{"formula": "BiInNi2", "sg": "Pmn21, orthorhombic", "case": "+1.5% biaxial strain in the (010) plane", "xc": "PBE", "a [Å]": 4.139, "length of lattice vector b [Å]": 6.403, "c-axis length [Å]": 5.436, "mass density [g/cm^3]": 10.17, "mean nearest-neighbor separation [Å]": 2.663, "shortest In–neighbor distance in the first coordination shell [Å]": 2.647}